{"compound": "clean Si(111)-2×2 with adatoms", "system": "band of the antisymmetric Si-H stretch of SiH3 bonded to Si (2 modes per cell) at the reacting site after the step SiH4(g) → SiH3* + H* (at an adatom and the nearest rest atom (bare Si and bare Si)), 1.5 nm² cell", "method": "rev-vdW-DF2", "remark": "not checked against measurements; the product may have lower forms", "infrared intensity (per cell, field normal to the surface) [km/mol]": 0.0}
{"compound": "amorphous SiO2 surface with 2.1 trimethylsiloxy and 2.1 OH groups per nm²", "system": "band of the symmetric C-H stretch of CH3 bonded to Si (9 modes per cell), lateral cell size 1.5 nm²", "method": "rev-vdW-DF2", "remark": "not checked against measurements; one small patch, and a learned potential made the glass", "infrared intensity (per cell, field normal to the surface) [km/mol]": 14}
{"compound": "AlN(10-10) slab with a single H adsorbed on every top-layer N and a single NH2 on every top-layer Al", "system": "band of the scissor of NH2 bonded to Al (6 modes per cell), lateral cell size 0.9 nm²", "method": "GGA-PBEsol", "remark": "not checked against measurements", "infrared intensity (per cell, field normal to the surface) [km/mol]": 98}
{"compound": "(0001) face of beta-Si3N4 carrying 6.0 NH2 sites and 6.0 NH sites per nm²", "system": "band of the antisymmetric C-H stretch of CH3 bonded to C (4 modes per cell) at the reacting site after the step N-H* + Hf(MeCp)2Me(OMe) → N-Hf(MeCp)2(OMe)* + CH4, lateral cell size 1.5 nm²", "method": "r²SCAN+rVV10", "remark": "not checked against measurements; the product may have lower forms", "infrared intensity (per cell, field normal to the surface) [km/mol]": 10}
{"compound": "hydroxyl-terminated monoclinic HfO2(-111) with 2.3 terminal and 2.3 bridged OH per nm²", "system": "band of the torsion of OH bonded to Hf (mixed with the bend of OH bonded to Hf; the higher in wavenumber of 2 such; one mode per cell) at the reacting site after the step O-H* + HfI4 → O-HfI3* + HI, lateral cell size 1.3 nm²", "method": "r²SCAN+rVV10", "remark": "not checked against measurements; the product may have lower forms", "infrared intensity (per cell, field normal to the surface) [km/mol]": 9.3}
{"compound": "hydroxylated α-Al2O3(0001), with 15.3 bridging OH per nm²", "system": "band of the symmetric Si-C stretch of CH3 bonded to Si (one mode per cell) at the reacting site after the step O-H* + SiMe3(NMe2) → O-SiMe3* + HNMe2, 1.4 nm² cell", "method": "rev-vdW-DF2", "remark": "not checked against measurements; the product may have lower forms", "infrared intensity (per cell, field normal to the surface) [km/mol]": 1.8}